First-principles data

BaAuSn (space group Imm2), neutral Au vacancy, 24-atom cell, from the pure elements by PBEsol => defect formation energy 1.35 eV
Mg3Zn3S5Se (space group Cm) by PBEsol => hole mass (harmonic mean over directions) 0.475 m_e, shear modulus (Hill average) 23.45 GPa, Young's modulus (Hill average) 62.81 GPa, Poisson's ratio (Hill average) 0.339, longitudinal speed of sound in a polycrystal 5.410 km/s
YSc2N3 (space group Pmmn), (100) facet, slab thickness = 8.1 Å by BEEF-vdW (remark: doubtful: it includes the strain energy of another functional's geometry) => surface energy 2.56 J/m2
CaRh2GaGe (space group P4/nmm) by r2SCAN-L => density of states within about 0.2 eV of the Fermi level 0.401 states/eV per atom
Rb3Li3ZnCd2S6 (space group F222) by PBEsol => volume 22.6 Å³/atom
Hf2Ti2Al3 (space group Cmmm), neutral antisite Al on the Hf sublattice (Al_Hf), 28-atom simulation cell by HSE06 => density of states within about 0.4 eV of the Fermi level 0.455 states/eV per atom
V4InC2As (space group P-6m2), Cr at the vanadium position (Cr_V) (site 2 of 2), site fraction 1/16 by PBEsol => density of states within about 0.4 eV of the Fermi level 0.642 states/eV per atom
MoCr2 (space group P63/mmc), neutral antisite Cr on the Mo sublattice (Cr_Mo), 36-atom simulation cell by r2SCAN+rVV10 => density of states within about 0.4 eV of the Fermi level 1.166 states/eV per atom, spin polarisation near the Fermi level 1.99 %, net spin moment of the cell 3.895 μB, largest spin moment on one atom 2.854 μB
Rb6Li2Ag4BiSb3 (space group Cm) by r2SCAN => mean electron mass 0.37 m_e
ZrNbSn (space group I4/mmm) by MACE-MPA-0 (machine-learned potential) => volume 21.4 Å³/atom
ordered Sn0.8Ge0.2Te (space group R-3m), (11-20) facet, slab thickness = 6.6 Å by HSE06 (remark: doubtful: the cells may differ in a second way, such as a distortion that only some of them made, so their differences needn't come from the stated change) => ionization energy 4.60 eV
Be2Zn2STe3 (space group P-4m2), Cu at the Be position (Cu_Be), site fraction 1/8 by LDA (remark: doubtful: it includes the strain energy of another functional's geometry) => substitution energy 0.93 eV